- hexagonal Mo3AlC2 (P63/mmc, No. 194), on the lattice of Ta3AlC2: PBE average DOS within approximately ±0.4 eV of the Fermi level 0.740 states/eV per atom
- rhombohedral B4P2AsSb (R3m, No. 160): SevenNet-l3i5 (machine-learned potential) V/N 13.7 Å^3/atom
- tetragonal Sr2RuSnO6 (P4/mmm, No. 123): r2SCAN (remark: doubtful) average DOS within approximately ±0.2 eV of the Fermi level 0.200 states/eV per atom, near-EF spin polarization -88.66 %, maximum site-projected spin moment 1.481 μB
- hexagonal molybdenum mononitride (MoN) (P63/mmc, No. 194), +0.8% uniaxial strain along [0001]: r2SCAN average transverse strain -0.202 %
- cubic TbCd2Ga (Fm-3m, No. 225): PBEsol V/N 21.5 Å^3/atom
- orthorhombic In2B2N3P (Amm2, No. 38): PET-OMAD-S (machine-learned potential) (remark: doubtful: it relaxed to a cell whose proportions differ from the given one's by over 8%; without LO-TO splitting) top zone-centre optical mode 1205 1/cm
- tetragonal gadolinium oxybromide (GdOBr) (P4/nmm, No. 129): PBEsol bulk modulus K 31 GPa
- EuZnSiSe4 (Ama2), -0.5% biaxial strain in the (010) plane: PET-OMat-S (machine-learned potential) E_strain 0.283 meV/atom, mean in-plane stress (negative in compression) -0.326 GPa
- monoclinic Hg2ZnTe3 (C2, No. 5), +1% uniaxial strain along [100], other dimensions held: PBE E_strain 0.423 meV/atom, uniaxial stress (tension positive) 0.449 GPa
- trigonal WMoS3Se (P3m1, No. 156), -4.5% uniaxial strain along [0001], other dimensions held: GFN1-xTB (tight binding) (remark: doubtful: it relaxed to a cell whose proportions differ from the given one's by over 8%) E_strain 13.18 meV/atom, uniaxial stress (tension positive) -6.075 GPa
- orthorhombic Ga2AlSb3 (Imm2, No. 44), at 3 GPa: PBE V/N 28.4 Å^3/atom
- TaNbCN (R3m): LDA average DOS within approximately ±0.2 eV of the Fermi level 0.294 states/eV per atom, ⟨vF⟩ 7.630 10⁵ m/s